Simulation summary

compound  space group  functional  remark  mixing energy relative to AuF2 and AuCl2 in the Cmce structure [meV per atom]
Au2Cl3F  C2  optB88-vdW  doubtful: the cell and its end members may not have kept one structure  -23.85